DFT results

formula, space group, system, functional, remark, result
amorphous Ga-Zn-O with Ga:Zn = 1:5, -, "O atom (bonded to 4 Zn; 3.97 Å from the defect) at interstitial H (charge -1; as a hydroxyl; nearest metals Zn at 2.3 Å, Zn at 2.5 Å, Zn at 2.8 Å, Zn at 3.0 Å and Zn at 3.4 Å)", HSE06 on r²SCAN geometries, "such values missed their lab check; a learned potential made the glass; metals trap two of the electrons, and in HSE06 such forms are almost never as stable as charge +1; includes a lasting rearrangement of the glass", ¹⁷O NMR quadrupolar coupling parameter C_Q 1.78 MHz
hexagonal TaN, "P-6m2, hexagonal", "isolated [2-1-10] wire in vacuum, 1.56 nm in diameter,, 52-atom Ta26N26 repeat unit", RPBE on rescaled r²SCAN geometries, -, maximum atomic magnetic moment 0.34 Bohr magnetons; lowest signed atom-resolved magnetic moment (positive along the largest moment) -0.01 Bohr magnetons; Σμ_i over all atoms in the 52-atom cell 1.57 Bohr magnetons
amorphous Ga-Zn oxide (Ga:Zn = 2:1), -, "O atom (bonded to 1 Ga and 3 Zn at 1.91 to 2.23 Å), defect-free, quenched sample 3", HSE06 on r²SCAN geometries, such values missed their lab check; a learned potential made the glass, ¹⁷O NMR quadrupolar coupling parameter C_Q 3.18 MHz
alpha-Al2O3, "R-3c, rhombohedral", "gallium–vacancy complex (Ga_Al–V_O), charge state -1, total spin 1/2, approximate point group C1", DD-PBE0 on HSE06 geometries, -, summed spin population Σρ(Al) 0.40 electrons; summed spin population Σρ(Ga) 0.30 electrons; summed spin population Σρ(O) 0.31 electrons
a single Cr adatom at an A step (with a square microfacet) of Pd(111), -, -, PBEsol, the same calculation in r2SCAN+rVV10 missed its lab check on barriers, "diffusion barrier for hops on the terrace above the step 0.077 eV; Ed for hopping along the lower side of the step edge 0.540 eV; Ea for step descent by hopping (initial state at the upper step edge) 0.620 eV; ESB for a descending hop (descent transition state relative to terrace transition state) 0.597 eV; Eex for descent of the step (from the upper edge) 0.156 eV; step-edge (Ehrlich–Schwoebel) barrier for interlayer exchange, descent saddle minus terrace saddle 0.133 eV"
wurtzite ZnO, "P63mc, hexagonal", "copper–vacancy complex (Cu_Zn–V_O), Q = 0, S = 1/2, point group ~Cs", PBEsol on HSE06 geometries, this charge is never the stable one; not a gapped ground state in this method, summed spin population Σρ(Cu) 0.46 electrons; summed spin population Σρ(O) 0.38 electrons; summed spin population Σρ(Zn) 0.17 electrons
P at a subsurface interstitial site of the Co/Si-terminated CoSi2(110) surface, -, "P coverage of 1.2 atoms/nm², most favorable site at most 2.15 Å beneath the surface", rev-vdW-DF2, this method missed its lab check on pure metals, reaction energy ΔE for PH3(g) → absorbed P + 3/2 H2(g) (ΔE < 0 exothermic) 2.33 eV; energy difference ΔE with respect to P at the surface adsorption site 3.32 eV
"Ru(EtCp)2 adsorbed on GaN(0001), with OH on three in four of the top Ga atoms and H2O on the rest", -, "adsorbed without dissociation, 0.95/nm²", HSE06-D3//r²SCAN+rVV10, "not checked against measurements; the slab has an unscreened polarization field; the surface is metastable, as it has a lower form", Ead (negative values indicate attraction to the surface) -0.87 eV
cubic BN, "F-43m, cubic", "antisite boron on the nitrogen sublattice (B_N), charge 0, spin 1, about Cs symmetry, nucleus: B with 3 N at 1.53 to 1.55 Å and 1 B at 1.73 Å, 1.73 Å from the atom with the most spin, mean of 2 alike", HSE06, the ground state is unsure, CQ(¹¹B) 0.41 MHz; nuclear quadrupole coupling asymmetry η 0.44; net spin within the atom's Voronoi cell 0.265 electrons; Ns↑ − Ns↓ in the atom's PAW sphere 0.026 electrons; local p-channel spin population (PAW-sphere projection) 0.175 electrons
amorphous phase of Ta60C15N25, -, formed by rapid cooling of the melt, r²SCAN on PBEsol geometries, a learned potential made the glass, D(EF) 0.37 states/(eV atom)
parallel bilayer of WSi2N4 midway between AbBcBbA BcCaCcB and AbBcBbA CaAbAaC stacking, -, "under a normal load of 4 GPa, stacking sequence read from the bottom, uppercase = anion", rev-vdW-DF2, not checked against measurements, energy (enthalpy) relative to AbBcBbA BcCaCcB stacking 25.67 meV per unit cell; vertical separation between the closest atomic planes of neighboring layers 2.796 angstrom
"dissociation of adsorbed H2 into 2 adsorbed H on Ru(10-15) precovered with 1.8 2,3-dimethylbutadiene per nm²", -, "1.69 nm² cell, dmbd: 2,3-dimethylbutadiene", harmonic transition-state theory on RPBE//rev-vdW-DF2, no saddle was found on the path, "log₁₀(k_−1/s⁻¹), reverse step, per site with θ = 1 for each reacting adsorbate, T = 300 °C 7.5; log₁₀ of the reaction probability per gas-surface collision at 300 °C, without blocking by the layer 0.0"
w-AlN, -, "nitrogen-site antimony (Sb_N), charge state +1, total spin 1/2, approximate point group C3v", r²SCAN on HSE06 geometries, -, summed spin population Σρ(Al) 0.18 electrons; summed spin population Σρ(N) 0.39 electrons; summed spin population Σρ(Sb) 0.43 electrons
surface reaction N2O(ads) → N2(ads) + O(ads) on Mo(110) precovered with 2.3 ethylcyclopentadienyl groups per nm², -, supercell area of 1.75 nm², harmonic transition-state theory on r²SCAN+rVV10//rev-vdW-DF2, the same calculation in rev-vdW-DF2 missed its lab check on clean surfaces' barriers; an adsorbed state may be short-lived; it may split as it lands, log10 of the forward rate constant in s⁻¹ at 200 °C 12.3; log10 of the forward rate constant in s⁻¹ at 300 °C 12.5; log10 of the forward rate constant in s⁻¹ at 400 °C 12.6
hexagonal La2O3, -, "lanthanum-site nickel (Ni_La), total magnetic moment 4 μB for q = +1 and 3 μB for q = 0", HSE06, the same atoms are lower as another defect; the host itself traps this carrier about as well, (1+/0) charge transition level above the VBM 0.70 eV; (1+/0) charge transition level below the CBM 4.54 eV
bare rutile TiO2(110), -, "recoil ejection of Ti from the surface, kick along the outward normal to the Ti atom, which has 5 Ti-O bonds to the surface and lies 1.44 Å below the highest atom, 1.15 nm² cell at 0 K, one trajectory after a recoil of 27.24 eV", r²SCAN molecular dynamics, -, rise in potential energy 5.21 fs into the simulation 1.69 eV; rise in potential energy 10.64 fs into the simulation 4.17 eV; rise in potential energy 15.49 fs into the simulation 7.04 eV; rise in potential energy 22.06 fs into the simulation 10.71 eV; rise in potential energy 28.35 fs into the simulation 13.42 eV; rise in potential energy 36.95 fs into the simulation 16.16 eV